Simulation summary

We ran HSE on a silicon–germanium divacancy (VSi–VGe) in zinc-blende SiGe (an ordered alloy, charge -1, spin 1/2, about C1 symmetry, nucleus: Si with 4 Ge at 2.39 to 2.42 Å, 2.39 Å from the atom with the most spin) (remark: the ground state is unsure; sensitive to the k-mesh; the isotropic part lacks core polarization) and found that its smallest-magnitude principal value of the ²⁹Si hyperfine tensor is -12.0 MHz, its ²⁹Si principal hyperfine coupling constant (intermediate in magnitude) is -14.4 MHz and its largest-magnitude principal value of the ²⁹Si hyperfine tensor is -27.7 MHz.

We ran r²SCAN on Zr-substituted wurtzite Zn0.67Mg0.33O (cation-site fraction 4.17%) with compensating cation vacancies (cation-site fraction 4.17%) (fully relaxed, single Zn28Mg16Zr2O48 SQS, single domain) (remark: the same calculation in r2SCAN+rVV10 missed its lab check) and found that its 33 component of the piezoelectric strain tensor d is 28.0 pm/V, its 31 component of the piezoelectric strain tensor d is -10.6 pm/V, its 15 component of the piezoelectric strain tensor d is -8.0 pm/V and its effective thin-film piezoelectric constant d33,f, clamped in plane, along c is 12.36 pm/V.

When CH2F2 on Si(100)-(2×1) with each dimer atom capped by a single Cl (molecular adsorption, coverage 0.85 nm⁻²) is calculated with rev-vdW-DF2//r2SCAN+rVV10 (remark: not checked against measurements), the adsorption energy (negative if bound) is -0.14 eV.

We ran ωB97M-V//PBE0-D3(BJ) on the gas-phase reaction WOI4 → WOI3 + I (remark: not checked against measurements; unsure, as CCSD(T) disagrees) and found that its ΔrH(298 K) is 86.4 kJ mol⁻¹.

We ran PBEsol on HSE06 geometries on a Si dangling bond (backed by three Si) (charge -1; 0.4 Å into the Si from the Si/SiO2 interface at the channel's lower face; nearest its centre are Si at 0.0 Å, Si at 2.3 Å and Si at 2.4 Å) in a stack of La-doped HfO2/SiO2 on Si(001) (remark: atoms' shifts narrowly missed their lab check; one small model of the interface) and found that its defect-induced Si 2p BE shift in the initial-state approximation (one atom, 0.0 Å from the defect center) is -0.87 eV, its defect-induced Si 2p BE shift in the initial-state approximation (one atom, 2.3 Å from the defect center) is -0.35 eV, its initial-state Si 2p core-level shift (CLS) in binding energy due to the defect for a single atom at 2.4 Å from its centre (lower in value of 2 inequivalent sites there) is -0.49 eV, its change in Si 2p binding energy on introducing the defect (initial-state model, single atom, higher in value of 2 kinds of site 2.4 Å from the defect centre) is -0.40 eV, its defect-induced O 1s BE shift in the initial-state approximation (one atom, 2.9 Å from the defect center) is -0.15 eV and its defect-induced Si 2p BE shift in the initial-state approximation (one atom, 3.5 Å from the defect center) is -0.12 eV.

When the second transition state in the aqueous cleavage of the Si-Si bond of Si(OSiH3)2(SiH3)-SiH3 (a cluster model of silicon under its native oxide) by F⁻ (3 further explicit waters, etchant at 1 mol/L, associative path; at this point: Si-Si breaks) is calculated with ωB97M-V/SMD//B3LYP-D4, the Wiberg bond order between the central Si and the leaving Si is 0.26, the IAO partial charge of the central Si is 1.46 e and the intrinsic atomic orbital (IAO) charge of the departing silicon is -0.20 e.

We ran transition-state theory on r2SCAN+rVV10 on the reaction O-H* + GaCl3 → O-GaCl2* + HCl on amorphous SiO2 surface bearing 4.1 OH groups per nm² (at a gas pressure of 10 Pa, in a 1.45 nm² simulation cell) (remark: this method missed its lab check on sticking probabilities; one patch of a glass that a learned potential made; the adsorbed and transition states count from slightly different forms of the surface; the reference surface relaxed to a lower form; the slab has a lower form) and found that its Arrhenius activation energy for reaction from the adsorbed state (250 °C) is 0.68 eV, its log₁₀ of the Arrhenius prefactor for the surface reaction starting from the adsorbed state, in s⁻¹, at 250 °C is 11.9 and its log k (base 10, k in s⁻¹) for the surface reaction from the adsorbed state at 250 °C is 5.3.

We ran CCSD(T)//ωB97X-D3(BJ) on gaseous ZrF2Cl (name: chlorodifluorozirconium) and found that its vertical ionisation energy (VIE) is 8.17 eV.